DFT results

adsorbate-free β-Si₃N₄(0001), O atom (bonded to C and Al, and to Si of the surface) of intact adsorbed AlMe2(OiPr), surface coverage 0.67 nm⁻²
functional: r2SCAN+rVV10
remark: the surface is metastable, as it has a lower form; at best metastable, as a reacted form is lower
d(O–C): 1.49 angstrom
d(O–Al): 1.90 angstrom
O–Si(surf) bond length: 1.72 angstrom
perpendicular height above the outermost heavy atom of the adsorbate-free substrate: 1.3 angstrom

monoclinic HfO₂(-111) hydroxylated to 2.3 bridged and 2.3 terminal OH groups/nm², O atom (in C3H7AlO; bonded to C and Al, and to Hf of the surface) of the adsorbed product of the step O-H* + O-AlMe(OiPr)* → (O)2Al(OiPr)* + CH4 (earlier: AlMe2(OiPr) monomer binds at O-H and loses Me as CH4), surface coverage 0.76 nm⁻²
functional: r2SCAN+rVV10
remark: the product may have lower forms
d(O–C): 1.43 angstrom
d(O–Al): 1.76 angstrom
O–Hf(surf) bond length: 2.41 angstrom
perpendicular height above the outermost heavy atom of the adsorbate-free substrate: 0.7 angstrom